Simulation summary

Task: estimate the HSE06 hybrid DFT result for Ca vacancy in CaMgB14 in Imma.
Answer: (+1/0) donor level above the valence band 0.28 eV, (+1/0) donor level below the conduction band 1.49 eV, (0/-1) acceptor level above the valence band 0.75 eV, (0/-1) acceptor level below the conduction band 1.02 eV, (-1/-2) double acceptor level above the valence band 1.21 eV and (-1/-2) double acceptor level below the conduction band 0.57 eV

Q: What does HSE06 hybrid DFT give for the point defect V_La in La(CN2)Cl in P21/m (remark: further charges may be stable)?
A: The (+1/-1) transition level above the valence band is 0.68 eV, the (+1/-1) transition level below the conduction band is 3.98 eV, the (-1/-3) transition level above the valence band is 1.49 eV and the (-1/-3) transition level below the conduction band is 3.17 eV.